DFT results

Formula	Symmetry	Method	Average volume per atom [Å³ per atom]
copper indium manganese selenide Cu2InMnSe4	I-42m, #121	r2SCAN meta-GGA	23.4
Na2GeBr4	Cmmm, #65	rev-vdW-DF2	29.7